DFT results

An ordered alloy with Bi on 1 of 16 Ge sites in Ge (Fd-3m) (charge-neutral Ge<sub>15</sub>Bi cell with F-43m symmetry, under [111] uniaxial tensile stress, remaining stresses zero) was studied in r²SCAN, where its strain energy (at 11.9% tensile strain) equals 90.8 meV/atom.

Within r²SCAN, an ordered alloy with Ti on 1 of 16 Mo sites in Mo (Im-3m) (neutral Mo15Ti cell of symmetry Pm-3m, in tension along [100], other stresses relaxed) is found to have a strain energy (at 1% tensile strain) of 1.8 meV/atom, a strain energy (at 2.5% tensile strain) of 11.2 meV/atom, a strain energy (at 5% tensile strain) of 42.7 meV/atom, a strain energy (at 7.5% tensile strain) of 91.0 meV/atom, a strain energy (at 10% tensile strain) of 152.0 meV/atom and a strain energy (at 12.5% tensile strain) of 220.8 meV/atom.

TiSi2 (P6222) (C40 structure, in shear on (0001) along [01-10], other stresses relaxed) was studied in r²SCAN, where its strain energy (at 21% shear strain) equals 157.6 meV/atom, its strain energy (at 23.5% shear strain) equals 189.0 meV/atom, its strain energy (at 24.5% shear strain) equals 201.3 meV/atom, its strain energy (at 25.4% shear strain) equals 211.7 meV/atom, its strain energy (at 26.2% shear strain) equals 220.9 meV/atom and its strain energy (at 28% shear strain) equals 240.5 meV/atom.

SiC (F-43m) (under uniaxial compression along [111], all other stress components relaxed) was studied in r²SCAN, where its strain energy (at 12% compressive strain) equals 302.8 meV/atom, its strain energy (at 14% compressive strain) equals 418.7 meV/atom, its strain energy (at 16% compressive strain) equals 553.4 meV/atom, its strain energy (at 18% compressive strain) equals 706.0 meV/atom, its strain energy (at 20% compressive strain) equals 875.1 meV/atom and its strain energy (at 22% compressive strain) equals 1057.8 meV/atom.

An ordered alloy with Be on 1 of 8 In sites in InP (F-43m) (In<sub>7</sub>BeP<sub>8</sub> (F-43m), uncharged cell, pure shear stress on (111) along [11-2], other stresses zero) was studied in r²SCAN, where its strain energy (at 1.4% shear strain) equals 0.3 meV/atom, its strain energy (at 3.5% shear strain) equals 2.1 meV/atom, its strain energy (at 7% shear strain) equals 8.2 meV/atom, its strain energy (at 10.5% shear strain) equals 18.1 meV/atom, its strain energy (at 14% shear strain) equals 31.6 meV/atom and its strain energy (at 17.5% shear strain) equals 48.1 meV/atom.

Within r²SCAN, BaTiO3 (P4mm) (tetragonal perovskite structure, in tension along [111], other stresses relaxed) (remark: in r2SCAN the structure is unstable, or nearly so, even before it's strained) is found to have a strain energy (at 8.1% tensile strain) of 40.6 meV/atom.

HfB<sub>2</sub> (P6/mmm) (AlB<sub>2</sub>-type crystal, [1-100] shear loading on (0001), cell otherwise free to relax) was studied in r²SCAN (remark: past the first instability in r2SCAN), where its strain energy (at 24.5% shear strain) equals 408.6 meV/atom, its strain energy (at 28% shear strain) equals 503.7 meV/atom and its strain energy (at 31.5% shear strain) equals 597.9 meV/atom.

Within r²SCAN, ScN (Fm-3m) (in shear on (111) along [11-2], other stresses relaxed) is found to have a strain energy (at 1.4% shear strain) of 1.1 meV/atom, a strain energy (at 3.5% shear strain) of 7.1 meV/atom and a strain energy (at 7% shear strain) of 28.5 meV/atom.

Within r²SCAN, W (Pm-3n) (A15 structure, in shear on (001) along [110], other stresses relaxed) (remark: past the first instability in r2SCAN) is found to have a strain energy (at 28% shear strain) of 374.0 meV/atom.

Within r²SCAN, CdTe (F-43m) (in biaxial tension in (110), equal strains in the plane, free along its normal) is found to have a strain energy (at 0.8% biaxial strain) of 0.9 meV/atom, a strain energy (at 2% biaxial strain) of 5.7 meV/atom, a strain energy (at 4% biaxial strain) of 22.8 meV/atom, a strain energy (at 6% biaxial strain) of 50.7 meV/atom, a strain energy (at 8% biaxial strain) of 88.4 meV/atom and a strain energy (at 10% biaxial strain) of 134.5 meV/atom.

Within r²SCAN, CdSe (F-43m) (pure shear stress on the (111) plane in the [1-10] direction) is found to have a strain energy (at 1.4% shear strain) of 0.2 meV/atom, a strain energy (at 3.5% shear strain) of 1.2 meV/atom, a strain energy (at 7% shear strain) of 4.7 meV/atom, a strain energy (at 10.5% shear strain) of 10.5 meV/atom, a strain energy (at 14% shear strain) of 18.2 meV/atom and a strain energy (at 17.5% shear strain) of 27.7 meV/atom.

HfSi2 (Cmcm) (C49 structure, axes c < a < b, in shear on (100) along [001], other stresses relaxed) was studied in r²SCAN, where its strain energy (at 1.4% shear strain) equals 1.3 meV/atom, its strain energy (at 3.5% shear strain) equals 7.9 meV/atom, its strain energy (at 7% shear strain) equals 31.1 meV/atom and its strain energy (at 10.5% shear strain) equals 68.1 meV/atom.

Within r²SCAN, Al3Sc (Pm-3m) (L12 structure, in uniaxial strain normal to (110), lateral lattice held) (remark: past the first instability in r2SCAN) is found to have a strain energy (at 24% tensile strain) of 278.2 meV/atom, a strain energy (at 27% tensile strain) of 326.5 meV/atom, a strain energy (at 30% tensile strain) of 376.0 meV/atom, a strain energy (at 33% tensile strain) of 426.4 meV/atom, a strain energy (at 36% tensile strain) of 477.3 meV/atom and a strain energy (at 39% tensile strain) of 528.1 meV/atom.

BaF<sub>2</sub> (Fm-3m) (CaF2 prototype, tensile axis ∥ [110], all other σ<sub>ij</sub> = 0) was studied in r²SCAN (remark: past the first instability in r2SCAN), where its strain energy (at 17.5% tensile strain) equals 101.9 meV/atom, its strain energy (at 20% tensile strain) equals 126.8 meV/atom, its strain energy (at 22.5% tensile strain) equals 152.5 meV/atom, its strain energy (at 25% tensile strain) equals 178.5 meV/atom, its strain energy (at 27.5% tensile strain) equals 204.6 meV/atom and its strain energy (at 30% tensile strain) equals 230.4 meV/atom.

In (I4/mmm) (body-centered tetragonal, relaxed shear in the (011)[1-11] system) was studied in r²SCAN (remark: in r2SCAN the structure is unstable, or nearly so, even before it's strained), where its strain energy (at 1.4% shear strain) equals 0.1 meV/atom, its strain energy (at 3.5% shear strain) equals 0.4 meV/atom, its strain energy (at 5.2% shear strain) equals 1.0 meV/atom, its strain energy (at 6.1% shear strain) equals 1.3 meV/atom, its strain energy (at 7% shear strain) equals 1.6 meV/atom and its strain energy (at 7.4% shear strain) equals 1.7 meV/atom.

Within r²SCAN, PtAl<sub>2</sub> (Fm-3m) (fluorite-type structure, uniaxial strain normal to (100), lateral lattice fixed) (remark: past the first instability in r2SCAN) is found to have a strain energy (at 27% tensile strain) of 488.1 meV/atom, a strain energy (at 30% tensile strain) of 579.3 meV/atom, a strain energy (at 33% tensile strain) of 674.4 meV/atom, a strain energy (at 36% tensile strain) of 772.7 meV/atom, a strain energy (at 39% tensile strain) of 873.3 meV/atom and a strain energy (at 42% tensile strain) of 975.2 meV/atom.